First-principles data

Lu3InN4 (space group C2/c, #15) by PW91 (remark: doubtful: it includes the strain energy of another functional's geometry) -> relative energy taking the C2/m atomic ordering with 42% unlike-species pairs as zero -0.623 meV per atom
Sc3InN4 (space group C2/c, #15) by PBEsol0 (remark: doubtful: it includes the strain energy of another functional's geometry) -> relative energy taking the C2/m atomic ordering with 42% unlike-species pairs as zero -0.414 meV per atom
Y3InN4 (space group C2/c, #15) by r²SCAN -> relative energy taking the C2/m atomic ordering with 42% unlike-species pairs as zero -0.442 meV per atom